Computed values

Q: What does PW91 give for ordered Cd0.8Hg0.2S in R3m?
A: The mean atomic volume is 26 Å^3/atom.

Task: estimate the BLYP result for ordered In0.5Al1.5O3 in Cm (remark: doubtful: it includes the strain energy of another functional's geometry).
Answer: heat of formation -2.6 eV/atom

Q: What does PET-OMat-S (machine-learned potential) give for C2 Cr1 Mo1 Se2 in P2/m?
A: The wavenumber of the lowest-lying optical phonon at the Brillouin zone centre (negative if imaginary) is -351.7 cm⁻¹.

Task: estimate the PBE+D3(BJ) result for germanium dioxide in I41/amd.
Answer: energy per atom referenced to the Ima2 structure -46.27 meV per atom

Q: What does PET-OMat-S (machine-learned potential) give for ordered InAs0.2Sb0.8 in R3m?
A: The wavenumber of the lowest-lying optical phonon at the Brillouin zone centre (negative if imaginary) is 20.32 cm⁻¹.

Q: What does HSE06@PBE give for Ga3AlAs4 in P3m1?
A: The calculated E_gap is 1.1 eV.
In the lab, Ga0.75Al0.25As (alloy, F-43m) shows a band gap of 1.81 eV (film, 300 K, direct, reflectivity).

Task: estimate the DFT-PBEsol result for ordered TiTa0.5Nb0.5Co4 in R3m (under uniaxial strain of +3% in the [11-20] direction).
Answer: mean atomic volume 12 Å^3/atom

Task: estimate the DFT-PBEsol result for ordered Ge0.875Si0.125 in Pmm2 ((100)-plane biaxial strain: -1.5%).
Answer: longest center-to-vertex distance in the Si coordination polyhedron 2.412 Å and (100) out-of-plane strain 0.776 %